Computed values

1. diamond cubic silicon (Fd-3m), interstitial Ti (Ti(i)), in the most stable geometry along its diffusion pathway: DFT (r2SCAN) (remark: this method missed its lab check) defect relaxation volume for q = 0 5.5 Å3
2. amorphous mixed oxide of indium, gallium and zinc in the atomic proportions 1:1:2, O atom (neighbours Ga at 1.85 Å (which has 4 O), Zn at 1.98 Å (3 O), Zn at 2.01 Å (4 O), Zn at 2.29 Å (4 O); 2.66 Å from the defect) at an O vacancy holding one H (charge -1; as H on metal; the missing O was bonded to 1 In and 2 Zn; nearest metals Zn at 1.6 Å, Zn at 1.9 Å, In at 2.0 Å, Zn at 3.0 Å and Zn at 3.1 Å): HSE06 on r2SCAN geometries (remark: such values missed their lab check; a learned potential made the glass; it may ionize in a larger cell; metals trap two of the electrons, and in HSE06 such forms are almost never as stable as charge +1) ¹⁷O NMR quadrupolar coupling parameter C_Q -3.77 MHz, quadrupolar asymmetry parameter η_Q 0.72
3. CH3N(C)CH2CH2N(CH)CH3* on Al/Co-terminated CoAl(110): RPBE//rev-vdW-DF2 (remark: the same calculation in rev-vdW-DF2 missed its lab check) ΔE_f (vs. CH4(g), NH3(g), H2(g)) 8.10 eV
4. gaseous ScMe2⁻, singlet, anion of: dimethylscandium: B2GP-PLYP-D3(BJ)//ωB97X-D3(BJ) electronic energy difference (triplet minus singlet) 0.51 eV
5. cerium-doped o-Hf0.5Zr0.5O2 (Pbcn), dopant content 6.25% of cation sites, fully relaxed Hf15Zr15Ce2O64 supercell, one special quasi-random structure: DFT (r2SCAN) (remark: not checked against measurements) energy above the polar orthorhombic phase (Pca2_1) 47.6 meV per formula unit
6. two-atom system of uncharged N and Ar in free space, most stable electronic state found within the spin-unrestricted approach: scalar-relativistic Hartree-Fock (remark: unlike r2SCAN's) net number of unpaired electrons at 1.8 Å 3
7. tungsten (W) (Im-3m), randomly distributed H interstitials, concentration of 12.0 per 100 host sites: r2SCAN on PBEsol geometries Fermi-level DOS per atom 0.48 states/(eV atom)
8. β-Si3N4 (P63/m), Ta on Si's site, charge +1, atom: Si with 4 N at 1.72 to 1.76 Å, 3.0 Å from the defect: PBEsol ΔSCF on r2SCAN geometries (remark: such values missed their lab check; the frozen core may make Si's shifts 10 to 20% too large) Si 2p core-level shift relative to the perfect crystal 0.57 eV